First-principles data

When BaYPdNiO5 (P4mm, No. 99) is calculated with PBEsol, the reflectivity at 589 nm is 45.08 %, the 589 nm refractive index is 1.944, the extinction coefficient k at 589 nm is 2.343, the 193 nm refractive index is 2.000 and the extinction coefficient k at 193 nm is 1.000.